Calculated properties

* ordered Hf$_{0.5}$Zr$_{0.5}$O$_2$ in P$\bar{1}$, triclinic, substitutional Pd impurity at the Hf site, atomically ordered alloy: DFT (r2SCAN) nearest-neighbour distance d$_{NN}$ of Pd (neighbour: O), charge -2 1.97 angstrom, Pd off-site displacement, q = -2 0.79 angstrom, nearest-neighbour distance d$_{NN}$ of Pd (neighbour: O), charge -3 2.06 angstrom, Pd off-site displacement, q = -3 0.79 angstrom, nearest-neighbour distance d$_{NN}$ of Pd (neighbour: O), charge -4 1.96 angstrom, Pd off-site displacement, q = -4 1.28 angstrom
* amorphous GaZnO_x (Ga/Zn = 1/5), O atom (bonded to 2 Ga and 1 Zn; 3.84 Å from the defect) at interstitial H (charge -1; as a hydroxyl; nearest metals Zn at 2.5 Å, Zn at 2.5 Å, Zn at 3.3 Å, Zn at 3.4 Å and Zn at 3.6 Å): LAK on r2SCAN geometries (remark: such values missed their lab check; a learned potential made the glass; it may ionize in a larger cell; metals trap two of the electrons, and in HSE06 such forms are almost never as stable as charge +1) ¹⁷O quadrupolar coupling constant C_Q 4.19 MHz
* regular Zr-O bond near the Hf$_{0.5}$Zr$_{0.5}$O$_2$(100) (orthorhombic)/SiO$_2$ (amorphous) interface, 0.6 Å into the orthorhombic Hf0.5Zr0.5O2 from interface 1, total charge 0, reaction: Zr-O + H2 → Zr-H + H-O: DFT (r2SCAN) (remark: one path at one site in one model; not checked against measurements) forward activation energy 1.62 eV, E$_{TS}$ − E$_{FS}$ 0.81 eV, reaction energy ΔE$_r$ (E$_{FS}$ − E$_{IS}$) 0.81 eV
* Ge(111) with one Br on each top Ge atom, etch step (*Ge)3GeBr + HF(g) → (*Ge)3GeF + HBr(g) (HF replacing Br), lateral cell area of 1.25 nm²: r2SCAN+rVV10 (remark: this method missed its lab check on barriers; a higher saddle may lie on the way) intrinsic barrier from the adsorbed state 1.43 eV, E$_{TS}$ relative to the separated reactants 1.22 eV, barrier for the reverse step, starting from the adsorbed products 1.02 eV
* abstraction Ta(CH$_3$)$_3$Cl$_2$(g) + Cl(g) → Ta(CH$_2$)(CH$_3$)$_2$Cl$_2$(g) + HCl(g): ωB97M-V//ωB97X-D3(BJ) (remark: this method missed its lab check on activation energies) doublet TS enthalpy relative to isolated reactants (T = 298 K) -17.8 kJ mol⁻¹
* Al in Fm$\bar{3}$m, cubic, interstitial Br, most favorable site, Br 4-fold coordinated to Al, μ_Br referenced to HBr consumed and H$_2$ formed: DFT (r2SCAN) (remark: not checked against measurements; the small cell strains the interstitial, raising its energy) dissolution energy neglecting zero-point vibrations 5.43 eV, dissolution energy including zero-point vibrational energy 5.43 eV
* LaAlO$_3$ in non-crystalline form, reaction Al-O + NH3 → Al-NH2 + H-O of one molecule with one Al-O bond, minimum over the sampled bonds of this type: r2SCAN+rVV10 (remark: this method missed its lab check on reaction energies; a learned potential made the glass; the search is unsure in glasses with a metal) reaction energy relative to the gas-phase molecule and the pristine glass (negative = exothermic) -0.10 eV
* GeSe in non-crystalline form, reaction Ge-Ge + H2O → Ge-OH + H-Ge of one molecule with one Ge-Ge bond, at the bond site of the lowest-energy saddle point identified: rev-vdW-DF2 on r2SCAN+rVV10 geometries (remark: barely checked against measurements; a learned potential made the glass; probably about 0.2 eV too low, to judge by coupled cluster on molecules) reaction barrier measured from the molecule's most stable state beside the bond 0.30 eV
* amorphous indium gallium zinc oxide with an atomic ratio of In:Ga:Zn = 1:4:1, O atom (bonded to 1 In, 1 Ga and 1 Zn; 3.62 Å from the defect) at an O vacancy (charge 0; the missing O was bonded to 1 In, 1 Ga and 1 Zn; nearest metals Ga at 1.5 Å, In at 1.8 Å, Zn at 2.5 Å, Ga at 3.3 Å and Ga at 3.5 Å): LAK on r2SCAN geometries (remark: such values missed their lab check; a learned potential made the glass) ¹⁷O quadrupolar coupling constant C_Q -4.24 MHz
* AlTi$_2$C in P6$_3$/mmc, hexagonal, P trapped at a vacancy of C: RPBE on rescaled r2SCAN geometries (remark: not checked against measurements) log10 of the vacancy concentration per host atom required to trap 50% of the P at 100 °C -22.3, log10 of the vacancy concentration per host atom required to trap 50% of the P at 400 °C -12.3, log10 of the vacancy concentration per host atom required to trap 50% of the P at 800 °C -7.6
* thermal ALD of W on W(110) from WF6, then H2O, doses: 10 Pa for 2 s then 100 Pa for 10 s, with 5 s purges: a mean-field microkinetic model on r2SCAN+rVV10//rev-vdW-DF2 (worse than guessing on published processes) (remark: this model missed its lab check; saturation is unsure, as dense layers rebuild the surface; no growth of W, with solid W17O47 favoured; that may be false, as this functional puts deposition too far uphill) net GPC (W, 200 °C) 0.00 atoms/nm², net GPC (W, 300 °C) 0.00 atoms/nm², net GPC (W, 400 °C) 0.00 atoms/nm²
* am-In$_2$O$_3$, In atom (bonded to 5 O; to 4 O without the defect; 2.87 Å from the defect) at interstitial H (charge -1; as a hydroxyl; nearest metals In at 2.5 Å, In at 2.7 Å, In at 2.8 Å, In at 2.9 Å and In at 2.9 Å): DFT (r2SCAN) (remark: such values missed their lab check, which had only other elements; a learned potential made the glass; it may ionize in a larger cell; metals trap two of the electrons, and in HSE06 such forms are almost never as stable as charge +1; includes a lasting rearrangement of the glass) C_Q(¹¹⁵In) 332 MHz, EFG asymmetry parameter η 0.32
* short-circuited TiN(111)/Hf$_{0.5}$Zr$_{0.5}$O$_2$(001)/TiN(111) capacitor with a polar Pca2_1 film and N-terminated electrodes, 8 cation planes thick, ordered alloy, rock-salt TiN strained to fit the film, abrupt single-domain model, polarization counted from cubic fluorite, with 1/2 O added for each outermost cation at its top interface: TASK on r2SCAN+rVV10 geometries (remark: not checked against measurements; an electrode reconstructed) average electron barrier of the two contacts, poled up minus poled down -1.41 eV
* AlN, N interstitial adjacent to a N interstitial, charge -1, C1 symmetry, local vibrational mode: the 3rd highest of 3 found about its light atoms: DFT (r2SCAN) (remark: the defect has a further local mode, which wasn't calculated) ¹⁴N → ¹⁵N isotope shift of the harmonic frequency with both defect N atoms substituted -12.5 1/cm
* bare cubic TaN(100), distorted, surface Ta atom (bonded to 5 N, and to Sn of the adsorbate; 0.6 Å below the adsorbate-free surface's top heavy atom) beside reacted SnCl4 (split into Cl2Sn (on Ta) and 2 × Cl (on Ta)), coverage 0.65 per nm²: PBEsol ΔSCF on r2SCAN+rVV10 geometries (remark: its lab check passed, but had no case like this; the thin slab distorts; the surface is metastable, as it has a lower form; the slab is probably too thin, so it may be 0.4 eV off; its calibration, in a metal, may not carry over; other products may be lower) E$_B$(Ta 4f7/2) (E$_F$ = 0, calibrated to one experimental line) 23.30 eV
* gaseous NbCl4(OtBu), name: (tert-butoxo)tetrachloroniobium: B2GP-PLYP-D3(BJ)//ωB97X-D3(BJ) (remark: not checked against measurements) vertical ionization energy 10.35 eV, EA_vert 2.19 eV, EA_ad 2.56 eV, VDE of the anion 2.79 eV
* amorphous In-Ga oxide (In:Ga = 3:1), O atom (bonded to 1 In and 2 Ga; 2.75 Å from the defect) at interstitial H (charge -1; as H on metal; nearest metals In at 1.8 Å, In at 2.3 Å, Ga at 2.4 Å, Ga at 2.6 Å and Ga at 2.9 Å): DFT (r2SCAN) (remark: such values missed their lab check; a learned potential made the glass; it may ionize in a larger cell; usually not the lowest form at this charge) ¹⁷O quadrupolar coupling constant C_Q 4.95 MHz, EFG asymmetry parameter η 0.66
* formation of [Zr(C$_8$H$_4$O$_4$)(OH)$_2$(H$_2$O)$_3$] and H$_2$O from [Zr(OH)$_4$(H$_2$O)$_2$] and C$_8$H$_6$O$_4$ in aqueous solution, ligand, in any protonation state: phthalate: r2SCAN-D4/SMD//B3LYP-D4 with no outer waters (remark: not checked against measurements, and ωB97M-V/SMD's mean absolute error on binding constants is 9.3 log units) log K at 25 °C 8.1
* ferroelectric NbLiO$_3$ in R3c, rhombohedral, substitutional vanadium impurity at the Li site: DD-RSH-CAM (remark: less sure for a partly filled d or f shell; this method missed its lab check) charge-state transition level (+1/0) referenced to the VBM 5.38 eV, charge-state transition level (+1/0) under the CBM 0.82 eV
* m-ZrO$_2$, substitutional F impurity at the O site adjacent to a substitutional Hf impurity at the Zr site, charge 0, spin 1/2, on the O site with 3 Zr at a mean 2.09 Å, about C1 symmetry, nucleus: F with 1 Hf at 2.12 Å and 2 Zr at 2.23 to 2.29 Å, part of the defect, 2.23 Å from the atom with the most spin: r2SCAN on HSE06 geometries Voronoi spin population of the atom 0.039 electrons
* the reaction AlClF* → AlCl* + F* on Al-terminated Ni2Al3(10-11): RPBE//rev-vdW-DF2 E$_{TS}$ − E$_{IS}$, with the adsorbed reactant as initial state 0.31 eV
* Si dangling bond with back-bonds to two Si and one Ge near the interface between SiO$_2$ and Si$_{0.5}$Ge$_{0.5}$(001) pseudomorphic to Si, 0.8 Å into the Si0.5Ge0.5 from interface 2, total charge 0, reaction: Si-H + NH3 → Si-NH2 + H2: hybrid DFT (HSE06) (remark: one path at one site in one model; may include a change elsewhere in the stack; not checked against measurements) forward activation energy 0.89 eV, E$_{TS}$ − E$_{FS}$ 0.90 eV, reaction energy ΔE$_r$ (E$_{FS}$ − E$_{IS}$) -0.01 eV
* monoclinic HfO$_2$ in P2$_1$/c, monoclinic, substitutional C impurity at the O site adjacent to a substitutional S impurity at the O site, S = 1/2 center of charge +1 and roughly C1 symmetry, on one O site coordinated by 3 Hf at 2.08 Å on average and another by 3 Hf at 2.08 Å on average: r2SCAN on HSE06 geometries total spin-up minus spin-down population of the C atoms 0.62 electrons, total spin-up minus spin-down population of the Hf atoms 0.11 electrons, total spin-up minus spin-down population of the O atoms 0.16 electrons, total spin-up minus spin-down population of the S atoms 0.11 electrons
* step in which adsorbed CH$_3$C(O)$_2$CHC(CH$_2$)O and adsorbed O react to give adsorbed CH$_3$C(O)$_2$CHC(CH)O and adsorbed OH on Ir(100): r2SCAN+rVV10//rev-vdW-DF2 (remark: not checked against measurements) reaction energy at infinite separation of the adsorbed species -0.05 eV
* H-modified TiN(100) (16.8 H nm⁻² added to the bare surface), recoil ejection of NH3 from the surface, whole NH$_3$ group kicked along the outward surface normal, 1 N–Ti bond to the surface, group's N atom 0.49 Å below the topmost atom, 0.71 nm² cell, 0 K: DFT (r2SCAN) (remark: not checked against measurements) unrelaxed binding energy of NH$_3$ (cost of removal as a neutral unit, all atoms fixed) 1.53 eV
* gas-phase insertion TS for VOCl$_3$ + SiF$_2$ → VO(SiClF$_2$)Cl$_2$, singlet PES: ωB97X-D3(BJ) bond-breaking V···Cl distance 2.17 angstrom, Mayer bond order (MBO) of the V–Cl bond being broken 1.01, interatomic distance R(V-Si) of the incipient bond 3.18 angstrom, Mayer bond order of the forming V-Si bond 0.24, interatomic distance R(Si-Cl) of the incipient bond 2.93 angstrom, Mayer bond order of the forming Si-Cl bond 0.14
* tetragonal P4mm PbZr$_{0.5}$Ti$_{0.5}$O$_3$(001) ferroelectric capacitor with Au(001) electrodes under short-circuit boundary conditions, thickness 17 cation planes, (Zr,Ti)O$_2$ terminal planes, ordered Zr/Ti alloy, electrode fcc Au matched to the film lattice, ideal abrupt monodomain model: r2SCAN+rVV10 (remark: not checked against measurements; sensitive to the k-mesh) electric field in the film perpendicular to the interfaces (positive in the polarisation direction) -3.6 MV/cm
* SnO$_2$ in non-crystalline form, reaction Sn-O + CH3OH → Sn-OCH3 + H-O of one molecule with one Sn-O bond, single 1.93 Å bond picked for low TS energy, attacked Sn 5-fold coordinated by O, leaving O 2-fold coordinated by Sn, bond angle at that O 141°: r2SCAN on r2SCAN+rVV10 geometries (remark: the same calculation in r2SCAN+rVV10 missed its lab check on reaction energies; a learned potential made the glass; other bonds change too; the search is unsure in glasses with a metal; the attacked bond doesn't fully break) reaction energy relative to the gas-phase molecule and the pristine glass (negative = exothermic) 1.16 eV
* metathesis reaction SiHCl(CH$_2$CH$_3$)$_2$ + Zn(C$_2$H$_5$)$_2$ → SiH(CH$_2$CH$_3$)$_3$ + Zn(C$_2$H$_5$)Cl in the gas phase: transition-state theory with Eckart tunneling on ωB97M-V//ωB97X-D3(BJ) (remark: not checked against measurements) decadic logarithm of the reaction rate constant in cm³ per molecule per second at 100 °C in the high-pressure limit -30.8, decadic logarithm of the reaction rate constant in cm³ per molecule per second at 200 °C in the high-pressure limit -27.8, decadic logarithm of the reaction rate constant in cm³ per molecule per second at 300 °C in the high-pressure limit -25.8, decadic logarithm of the reaction rate constant in cm³ per molecule per second at 400 °C in the high-pressure limit -24.4
* polar orthorhombic ZrO$_2$ (space group Pca2_1) with 3.12% of the cations replaced by Ba and 3.12% by W, cell relaxed to zero stress, single Zr$_{30}$BaWO$_{64}$ SQS, all units switched together via the tetragonal structure: DFT (LDA) (remark: not checked against measurements) ΔE$_{sw}$ (switching barrier) 31.2 meV per formula unit, reaction energy of polarization switching, E$_{final}$ − E$_{initial}$, without dopant rearrangement -11.1 meV per formula unit, P$_{sp}$ (half the switching charge along c) 55.5 μC/cm²
* A-type La$_2$O$_3$, substitutional Sn impurity at the La site, net spin moment: 0 μB for charge +1, 1 μB for charge 0, metastable defect configuration for charge 0: hybrid DFT (HSE06) (remark: one charge is never the lowest (negative U); from an extrapolated curve; such values missed their lab check) Franck–Condon relaxation energy in charge state 0 after a vertical transition from charge state +1 2.06 eV
* C_O + H near the interface of amorphous HfO$_2$ on amorphous InGaZnO$_4$, in the amorphous InGaZnO$_4$, 6.7 Å away from interface 1: hybrid DFT (HSE06) (remark: one site in one model; the passivant doesn't stay bonded at the defect; its depth differs with its charge) M$_{tot}$ (spin) for charge state +3 0.00 Bohr magnetons